Simulation summary

When 2H-MoSe₂ (P63/mmc) with a substitutional Fe_Mo density of 6.7×10²⁰ cm⁻³ (4.17% of the Mo sublattice) (bulk layered crystal, periodic array of neutral dopants, at the undoped r2SCAN+rVV10 lattice, lowest competing form, site symmetry -6m2) is calculated with r2SCAN+rVV10 (remark: not checked against measurements), the energy relative to the preferred form with site symmetry mm2 is 0.08 eV, the mean nearest-neighbor distance of Fe is 2.424 Å, the displacement of Fe from the lattice site is 0.00 Å and the magnetic moment per dopant is 2 μB.